Calculated properties

DFT-PBEsol predicts that rhombohedral In<sub>5</sub>PAsSb<sub>3</sub> (space group R3m) has an elastic stiffness c33 of 90.64 GPa, an elastic stiffness c44 of 20.01 GPa, a Poisson's ratio from the Hill-averaged bulk and shear moduli of 0.301, a theoretical Vickers hardness (H<sub>v</sub>, empirical model) of 3.338 GPa, a speed of sound (longitudinal, polycrystalline) of 3.745 km s⁻¹ and a transverse wave speed c<sub>T</sub> in a polycrystalline solid of 2.000 km s⁻¹.
DFT (r2SCAN) gives cubic hafnium niobium oxide (HfNb<sub>2</sub>O<sub>7</sub>) (space group Pa-3) (at 6 GPa) an average electronic part of the relative permittivity of 3.745, a static refractive index n(0) averaged over directions of 1.935 and a birefringence (n<sub>e</sub> − n<sub>o</sub>) of 0.000.
DD-r2SCANH predicts that tetragonal cesium lead tribromide (space group I4/mcm) has a calculated minimum direct band gap of 3.290 eV.
RS-DDH predicts that trigonal sodium thorium phosphide (Na<sub>2</sub>ThP<sub>2</sub>) (space group P-3m1) (+3% uniaxial strain along [0001]) has a calculated minimum direct band gap of 2.285 eV.
SOGGA predicts that rhombohedral strontium hexafluorotitanate (space group R-3m) (-1.5% biaxial strain in the (0001) plane) has a calculated band gap of 4.30 eV.
LC-ωPBE gives monoclinic GaB<sub>3</sub>Sb<sub>2</sub>As<sub>2</sub> (space group Cm) (+1% uniaxial strain along [010]) a calculated minimum direct band gap of 5.562 eV.
DFT (r2SCAN) predicts that tetragonal CoCs<sub>2</sub>ClF<sub>5</sub> (space group I4mm) (remark: doubtful: the run may have ended in a false, metastable or unconverged electronic or spin state) has an electron band mass of 5.90 m0.
PET-OMAD-S (machine-learned potential) gives tetragonal copper silver vanadium telluride (CuAg<sub>2</sub>VTe<sub>4</sub>) (space group P-42m) an elastic-constant Debye temperature T<sub>D</sub> of 144.1 K.
DFT (r2SCAN) gives tetragonal palladium germanide (Pd<sub>5</sub>Ge<sub>7</sub>) (space group I4mm) (remark: without LO-TO splitting) a maximum zone-center phonon frequency (no LO-TO splitting) of 257 cm^-1.
PET-OMat-S+D3(BJ) (machine-learned potential) predicts that AlInGa4P2As4 (space group C222) has a speed of sound (longitudinal, polycrystalline) of 5.000 km s⁻¹, a transverse wave speed c<sub>T</sub> in a polycrystalline solid of 2.813 km s⁻¹ and an elastic-constant Debye temperature T<sub>D</sub> of 328.6 K.
MACE-MPA-0 (machine-learned potential) predicts that L12 PtFe<sub>3</sub> (space group Pm-3m) (-2.4% biaxial strain in the (110) plane) (remark: without LO-TO splitting) has a maximum zone-center phonon frequency (no LO-TO splitting) of 237 cm^-1.
DFT-PBEsol predicts that orthorhombic In<sub>5</sub>Sb<sub>3</sub>Se<sub>3</sub> (space group Pmm2) has a bulk modulus B<sub>0</sub> of 24 GPa.
r2SCAN+rVV10 gives trigonal ScGe<sub>2</sub>InSe<sub>5</sub> (space group P3m1) (on the lattice of ScGe2BiSe5) (remark: without LO-TO splitting) a maximum zone-center phonon frequency (no LO-TO splitting) of 277 cm^-1.
DFT (LDA) predicts that CdHg2MnS4 (space group Cm) (remark: not the ground state) has a calculated band gap of 0.00 eV.
PBEsol+DMFT gives orthorhombic dicobalt nitride (space group Pnnm) a maximum long-time d-shell magnetic moment in the paramagnetic phase of 0.291 Bohr magnetons, a maximum instantaneous local moment of a d shell of 1.549 Bohr magnetons and a quasi-particle mass in units of the bare band mass of 1.639.
hybrid DFT (HSE06) predicts that HgZnO2 (space group I-42d) has a calculated band gap of 0.28 eV.